Computed values

According to optB88-vdW//r2SCAN+rVV10, the reaction SiH3Me → SiH2Me* + H* (opening one of the surface's Si-Si bonds; SiH3Me = methylsilane) on 2×1-reconstructed Si(100) with both atoms of each dimer terminated by one H apiece (in-plane cell area 1.18 nm²) (remark: r2SCAN+rVV10 missed its lab check on barriers) has an activation barrier (from the adsorbed state) of 2.17 eV and a transition-state energy (relative to the separated reactants) of 1.84 eV.
At the HSE06-D3(BJ)//r2SCAN+rVV10 with a CCSD(T) cluster correction level, the etch step (*O)SiF3 + FNO(g) → *ONO + SiF4(g) (FNO breaking the last Si-O back bond; once the site has reacted with 2 HF) on amorphous SiO₂ surface bearing 4.1 OH per square nanometer (four-coordinate Si site, Si-F = 1.56/1.57/1.57 Å and Si-O = 1.60 Å in the initial state, 1.60 Å bond dissociates, 1.45 nm² periodic cell) (remark: r2SCAN+rVV10 missed its lab check on barriers; a lower path may exist; one patch of a glass that a learned potential made; one site of one small amorphous model; the surface is metastable, as it has a lower form) shows an activation barrier (from the adsorbed state) of 0.39 eV, a transition-state energy (relative to the separated reactants) of 0.03 eV, a reverse barrier (from an intermediate) of 0.33 eV and an overall barrier (largest rise from any state to a later one, desorption included) of 0.39 eV.
At the RPBE//r2SCAN+rVV10 level, the reaction C6H13S* + H2O → HexSH + OH* at a full inhibitor layer of hexanethiol (bound by HexSH → C6H13S* + ½ H2; 5.7 per nm²) on bare Ru(0001) (1.57 nm² cell) (remark: r2SCAN+rVV10 missed its lab check on layers' densities and losses; a higher saddle may lie on the way) shows an activation barrier (from the adsorbed state) of 1.36 eV and a transition-state energy (relative to the separated reactants) of 1.91 eV.
At the optB88-vdW//r2SCAN+rVV10 level, the reaction aniline → NHPh* + H* (by N-H scission) on amorphous Ta2O5 with 4.7 OH per nm² (1.27 nm² cell) (remark: r2SCAN+rVV10 missed its lab check on barriers; one patch of a glass that a learned potential made; the slab has a lower form) shows an activation barrier (from the adsorbed state) of 1.42 eV and a transition-state energy (relative to the separated reactants) of -0.17 eV.
At the HSE06-D3(BJ)//r2SCAN+rVV10 level, the reaction SiMe3(NMe2) → SiMe3* + NMe2* (SiMe3(NMe2) = (dimethylamino)trimethylsilane) on amorphous Al₂O₃ surface bearing 7.2 OH groups per nm² (in-plane cell area 1.11 nm²) (remark: r2SCAN+rVV10 missed its lab check on barriers; one patch of a glass that a learned potential made; the slab has a lower form) shows an activation barrier (from the adsorbed state) of 1.39 eV and a transition-state energy (relative to the separated reactants) of 0.24 eV.
According to HSE06-D3(BJ)//r2SCAN+rVV10 with a ωB97M-V cluster correction, the reaction Ge2H6(g) → GeH3* + GeH3* (dissociative adsorption) at the two atoms of one dimer (bare Ge and bare Ge) on H-passivated Si₀.₇₅Ge₀.₂₅(001)-2×1, except at the reaction site, pseudomorphic to Si with −1.0% in-plane strain (in-plane supercell area 2.36 nm²) (remark: r2SCAN+rVV10 missed its lab check on barriers; one random arrangement of the alloy) has an activation barrier (from the adsorbed state) of 1.13 eV, a transition-state energy (relative to the separated reactants) of 0.50 eV and an overall barrier (largest rise from any state to a later one) of 1.13 eV.
According to r2SCAN+rVV10, the reaction Hf(NEtMe)4 → Hf(NEtMe)3* + NEtMe* (dissociative adsorption) on clean buckled-dimer Ge(100)-p(2×2) (in-plane supercell area 1.28 nm²) (remark: this method missed its lab check on barriers; a lower path may exist; crowded by its periodic images) has an activation barrier (from the adsorbed state) of 0.98 eV, a transition-state energy (relative to the separated reactants) of -1.80 eV, a reverse barrier of 0.34 eV and an overall barrier (largest rise from any state to a later one) of 0.98 eV.
At the ωB97M-V//r2SCAN+rVV10 level, the reaction Mg(C5H5)2(g) + H* → MgC5H5* + C5H6(g) (exchange with a surface group; the molecule's C atom bonds to the surface group's H atom, and the rest of the molecule stays on the surface) at a surface P atom on H-capped InP(001)-2×2 (one hydrogen bonded to each dimer, in-plane cell area 1.39 nm²) (remark: not checked against measurements) shows an activation barrier (from the adsorbed state) of 1.10 eV, a transition-state energy (relative to the separated reactants) of 0.05 eV, a reverse barrier (from the adsorbed products) of 0.47 eV and an overall barrier (largest rise from any state to a later one, desorption included) of 1.18 eV.
According to rev-vdW-DF2//r2SCAN+rVV10, the etch step *AlH2 + *H → AlH3(g) (the Al is an adatom, and takes H from the terrace) on Al(111) with 8.2 H per nm² on its terrace (1.10 nm² cell) (remark: not checked against measurements; a higher saddle may lie on the way; other bonds change too) has an activation barrier of -0.17 eV, a reverse barrier (from the adsorbed products) of 0.19 eV and an overall barrier (largest rise from any state to a later one, desorption included) of 0.86 eV.
According to optB88-vdW//r2SCAN+rVV10, the reaction HfCp2Me2 → Hf(C5H5)2Me* + Me* (HfCp2Me2 = bis(cyclopentadienyl)dimethylhafnium) on bare Cu(111) (0.88 nm² cell) (remark: r2SCAN+rVV10 missed its lab check on barriers; a lower path may exist) has an activation barrier (from the adsorbed state) of 0.96 eV and a transition-state energy (relative to the separated reactants) of 0.09 eV.
According to r2SCAN+rVV10, the reaction SiMe3(NMe2) → SiMe3* + NMe2* (dissociative adsorption) on bare β-Ga2O3(010) (1.37 nm² cell) (remark: this method missed its lab check on barriers) has an activation barrier (from the adsorbed state) of 0.67 eV, a transition-state energy (relative to the separated reactants) of -1.41 eV and a reverse barrier of 2.08 eV.
At the r2SCAN+rVV10 level, the reaction HfCp2Me2 → Hf(C5H5)2Me* + Me* (with one of the surface's OH pulled off it and onto the Hf in the product's settled form, so that the unit has no bond to the surface; HfCp2Me2 = bis(cyclopentadienyl)dimethylhafnium) on model native oxide of Cu: Cu₂O(100), bridging OH coverage 5.6 per nm² (in-plane cell area 1.43 nm²) (remark: this method missed its lab check on barriers) shows an activation barrier (from the adsorbed state) of 0.82 eV and a transition-state energy (relative to the separated reactants) of -0.16 eV.
According to optB88-vdW//r2SCAN+rVV10, the reaction O-H* + MoF6 → O-MoF5* + HF (with that O pulled off the surface in the product's settled form) on amorphous TiO₂ surface bearing 4.1 OH groups per nm² (in-plane cell area 1.46 nm²) (remark: r2SCAN+rVV10 missed its lab check on barriers; a higher saddle may lie on the way; an unconfirmed saddle; one patch of a glass that a learned potential made) has an activation barrier (from the adsorbed state) of 0.61 eV and a transition-state energy (relative to the separated reactants) of -0.16 eV.
At the ωB97M-V//r2SCAN+rVV10 level, the reaction O-H* + Hf(NEtMe)4 → O-Hf(NEtMe)3* + HNEtMe (first ligand exchange) on hydroxylated monoclinic HfO2(-111), with 2.3 terminal OH and 2.3 bridging OH per nm² (1.31 nm² cell) (remark: r2SCAN+rVV10 missed its lab check on barriers; a lower path may exist) shows an activation barrier (from the adsorbed state) of 0.28 eV, a transition-state energy (relative to the separated reactants) of -2.63 eV and a reverse barrier (from the adsorbed products) of 0.87 eV.
At the optB88-vdW//r2SCAN+rVV10 level, the reaction Hf(MeCp)2Me(OMe) → Hf(MeCp)2(OMe)* + Me* (Hf(MeCp)2Me(OMe) = methoxo(methyl)bis(methylcyclopentadienyl)hafnium) on clean (110) facet of W (in-plane cell area 1.13 nm²) (remark: r2SCAN+rVV10 missed its lab check on barriers; a lower path may exist; crowded by its periodic images; the adsorbed molecule has a nearly broken bond; the saddle may be that of another motion) shows an activation barrier (from the adsorbed state) of 0.02 eV.
According to r2SCAN+rVV10, the reaction ZnEt2 → ZnEt* + Et* (ZnEt2 = diethylzinc) on TiN(100) (clean surface) (in-plane cell area 1.16 nm²) (remark: this method missed its lab check on barriers) has an activation barrier (from the adsorbed state) of 1.35 eV and a transition-state energy (relative to the separated reactants) of 0.07 eV.
According to r2SCAN+rVV10, the reaction Mo(PhEt)2 → Mo(PhEt)* + PhEt* (Mo(PhEt)2 = bis(ethylbenzene)molybdenum) at a full inhibitor layer of pyridine (bound by pyridine → C5H4N* + ½ H2; 4.6 per nm²), less one molecule per cell, on clean (110) facet of Mo (in-plane cell area 1.54 nm²) (remark: not checked against measurements; from a constrained structure, not a true saddle) has an activation barrier (from the adsorbed state) of 5.14 eV.
At the optB88-vdW//r2SCAN+rVV10 level, the reaction Mo(NtBu)2(NMe2)2 → Mo(NtBu)2(NMe2)* + NMe2* (Mo(NtBu)2(NMe2)2 = bis(tert-butylimido)bis(dimethylamido)molybdenum) on a-MoO₃ with 4.1 OH/nm² (Mo native oxide model) (in-plane cell area 1.46 nm²) (remark: r2SCAN+rVV10 missed its lab check on barriers; an electron probably moves on adsorption; from a constrained structure, not a true saddle; its electronic state is in doubt; one patch of a glass that a learned potential made; the adsorbed molecule is an ion) shows an activation barrier (from the adsorbed state) of 0.74 eV.
At the HSE06-D3(BJ)//r2SCAN+rVV10 level, the etch step (*Ge)2(*GeCl)SiCl + HCl(g) → (*Ge)2SiCl2 + *GeHCl (HCl breaking the Si-Ge dimer bond) on Si0.5Ge0.5(100)-(2×1), with one Cl on each dimer atom (at the Si that starts bonded to Cl at 2.04, Ge at 2.38, Ge at 2.39 and Ge at 2.46 Å, whose 2.46 Å bond breaks, 1.22 nm² cell) (remark: r2SCAN+rVV10 missed its lab check on barriers; one random arrangement of the alloy) shows an activation barrier (from the adsorbed state) of 1.78 eV, a transition-state energy (relative to the separated reactants) of 1.60 eV, a reverse barrier of 1.71 eV and an overall barrier (largest rise from any state to a later one) of 1.78 eV.
According to HSE06-D3(BJ)//r2SCAN+rVV10, the reaction MoCl5 → MoCl4* + Cl* at a full inhibitor layer of acetylacetone (enol) (bound by Hacac + OH* → C5H7O2* + H2O; 2.8 per nm²), less one molecule per cell, on wurtzite-type CoO(0001) surface with a bridging OH coverage of 5.7 nm⁻² (model of the native oxide of Co) (in-plane cell area 1.40 nm²) (remark: not checked against measurements; its electronic state is in doubt) has an activation barrier (from the adsorbed state) of 1.23 eV.
According to optB88-vdW//r2SCAN+rVV10, the reaction Ru(tmm)(CO)3 → C7H5O3Ru* + H* (by C-H scission; Ru(tmm)(CO)3 = tricarbonyl(trimethylenemethane)ruthenium) on clean (111) facet of Pt (in-plane cell area 1.07 nm²) (remark: r2SCAN+rVV10 missed its lab check on barriers; its electronic state is in doubt; the adsorbed molecule has a nearly broken bond) has an activation barrier (from the adsorbed state) of 1.14 eV.
At the HSE06-D3(BJ)//r2SCAN+rVV10 level, the reaction SiHCl3(g) → SiHCl2* + Cl* (dissociative adsorption; SiHCl2 goes to the C atom and Cl to the Si atom) at the two atoms of one dimer (bare Si and bare C) on otherwise H-terminated Si(001)-(2×1) (in-plane supercell area 2.36 nm²) (remark: r2SCAN+rVV10 missed its lab check on barriers) shows an activation barrier (from the adsorbed state) of 0.14 eV, a transition-state energy (relative to the separated reactants) of -0.42 eV, a reverse barrier of 2.41 eV and an overall barrier (largest rise from any state to a later one) of 0.14 eV.
At the rev-vdW-DF2//r2SCAN+rVV10 level, the ligand transfer F* + Ga(CH3)3 → CH3* + GaF(CH3)2, which hands CH3 to a top Zn atom (originally bonded to 4 F and 1 O) on fluorinated wurtzite ZnO(10-10), with 11.9 F per nm² (1.34 nm² cell) (remark: r2SCAN+rVV10 missed its lab check on barriers; a higher saddle may lie on the way; a lower path may exist; the barrier may be largely the molecule's release from another site; the surface is metastable, as it has a lower form) shows an activation barrier (from the adsorbed state) of 0.18 eV, a transition-state energy (relative to the separated reactants) of -0.42 eV, a reverse barrier (from the adsorbed products) of 0.58 eV and an overall barrier (largest rise from any state to a later one, desorption included) of 1.15 eV.
At the RPBE//r2SCAN+rVV10 level, the ligand transfer Cl* + Zn(C2H5)2 → C2H5* + ZnCl(C2H5), which hands C2H5 to a top Ni atom (originally bonded to 5 Cl) on NiCl₂ (101̄4) surface (1.44 nm² slab cell) (remark: r2SCAN+rVV10 missed its lab check on barriers; a lower path may exist; a spin crossing wasn't calculated; its electronic state is in doubt; the saddle may be that of another motion) shows an activation barrier (from the adsorbed state) of 0.00 eV, a transition-state energy (relative to the separated reactants) of 0.30 eV, a reverse barrier (from an intermediate) of 0.19 eV and an overall barrier (largest rise from any state to a later one, desorption included) of 0.30 eV.
At the RPBE//r2SCAN+rVV10 level, the reaction HfCl4 → HfCl3* + Cl* (dissociative adsorption) on bare hexagonal La2O3(0001) (in-plane supercell area 1.20 nm²) (remark: r2SCAN+rVV10 missed its lab check on barriers; a lower path may exist; the saddle may be that of another motion) shows an activation barrier (from the adsorbed state) of 0.32 eV, a transition-state energy (relative to the separated reactants) of -0.65 eV and a reverse barrier of 0.04 eV.
At the r2SCAN on r2SCAN+rVV10 geometries level, the reaction Si-O + NH3 → Si-NH2 + H-O of one molecule with one Si-O bond in amorphous SiOCN (hydrogen content 11 at.%, cell composition Si₄₀O₄₀N₁₈C₁₀H₁₄) (for the bond with the lowest-energy transition state found) (remark: barely checked against measurements; the glass is a bond-switching model; probably about 0.2 eV too low, to judge by coupled cluster on molecules) shows an activation barrier (from the molecule's lowest state beside the bond) of 0.95 eV.
At the rev-vdW-DF2//r2SCAN+rVV10 level, the reaction RuCpEt(CO)2 → Ru(C5H5)Et(CO)* + CO (RuCpEt(CO)2 = dicarbonyl(cyclopentadienyl)(ethyl)ruthenium) on AlN(0001), with NH2 on three in four of the top Al atoms and NH3 on the rest (1.00 nm² cell) (remark: r2SCAN+rVV10 missed its lab check on barriers; a lower path may exist; the polar slab has an unscreened field) shows an activation barrier (from the adsorbed state) of 2.21 eV and a transition-state energy (relative to the separated reactants) of 1.68 eV.
According to rev-vdW-DF2//r2SCAN+rVV10, the reaction N-H* + MoCl5 → N-MoCl4* + HCl on amorphous Si₃N₄ surface with 4.3 NH₂ nm⁻² and 4.3 NH nm⁻² (in-plane cell area 1.16 nm²) (remark: r2SCAN+rVV10 missed its lab check on barriers; includes a surface proton's move; its edge-sharing tetrahedra may be unusually reactive; one patch of a glass that a learned potential made; the slab has a lower form) has an activation barrier (from the adsorbed state) of 1.43 eV.
At the r2SCAN+rVV10 level, the reaction N-H* + HfCp(NMe2)3 → N-Hf(C5H5)(NMe2)2* + HNMe2 (HfCp(NMe2)3 = (cyclopentadienyl)tris(dimethylamido)hafnium) on amorphous Si₂N₂O surface model with NH₂, OH and NH groups at respective areal densities of 1.7, 3.4 and 3.4 nm⁻² (in-plane cell area 1.18 nm²) (remark: this method missed its lab check on barriers; a lower path may exist; its edge-sharing tetrahedra may be unusually reactive; one patch of a glass that a learned potential made; the slab has a lower form) shows an activation barrier (from the adsorbed state) of 0.61 eV and a transition-state energy (relative to the separated reactants) of -0.40 eV.
At the RPBE//r2SCAN+rVV10 level, the reaction CH3* + H* → CH4(g) (recombinative desorption) at two neighbouring top atoms (Ga-CH3 and Ga-H) on otherwise H-covered GaN(0001), strained by −1.5% in its plane (H on three top atoms in four, 1.02 nm² cell) (remark: r2SCAN+rVV10 missed its lab check on barriers) shows an activation barrier of 2.36 eV and a reverse barrier (from the adsorbed products) of 0.64 eV.
At the rev-vdW-DF2//r2SCAN+rVV10 level, the reaction NH2* + H* → NH3(g) (recombinative desorption) at two neighbouring top atoms (Ga-NH2 and Ga-H) on H-passivated In₀.₂₅Ga₀.₇₅N(0001), except at the reaction site (fractional H surface coverage 0.75, slab supercell with 1.11 nm² surface area per side) (remark: r2SCAN+rVV10 missed its lab check on barriers; one random arrangement of the alloy) shows an activation barrier of 1.18 eV, a reverse barrier (from the adsorbed products) of 0.53 eV and an overall barrier (largest rise from any state to a later one, desorption included) of 2.16 eV.
At the rev-vdW-DF2//r2SCAN+rVV10 level, the reaction Cl* + H* → HCl(g) (recombinative desorption) at neighbouring atoms of two dimers in one row (Si-Cl and Si-H) on otherwise clean Si(001)-2×1 in which one P atom sits in the nearest like top site that has no bond to the site (in-plane supercell area 2.36 nm²) (remark: r2SCAN+rVV10 missed its lab check on barriers; a lower path may exist; no saddle was found) shows an activation barrier of 2.43 eV.